DFT results

| compound | system | theory | remark | result |
|---|---|---|---|---|
| NbOI2-type phase of monolayer NbOI2 | at +2% strain along the metal-oxygen chain axis with the other axis held, relaxed from a polar start | DFT (LDA) | not checked against measurements | lattice constant along the metal-oxygen chain axis 3.910 Å; lattice constant along the halogen-bridged axis 7.402 Å; geometric thickness (between the outermost planes of atomic centers) 4.52 Å; metal dimerization (long minus short metal-metal distance across the halogen bridges) 1.223 Å; in-plane electric polarisation (P_2D) 125 pC/m; metal-ion effective charge averaged over its polar off-centering 9.7 e |
| an NbOI2-type monolayer of NbOCl2 | at -4% biaxial strain, relaxed from a polar start | DFT-r2SCAN | not checked against measurements; it has no polar well | lattice constant along the metal-oxygen chain axis 3.726 Å; lattice constant along the halogen-bridged axis 6.444 Å; geometric thickness (between the outermost planes of atomic centers) 3.95 Å; metal dimerization (long minus short metal-metal distance across the halogen bridges) 0.715 Å; 2D stress along the metal-oxygen chain axis (positive if tensile) -6.78 N/m; 2D stress along the halogen-bridged axis (positive if tensile) -3.29 N/m |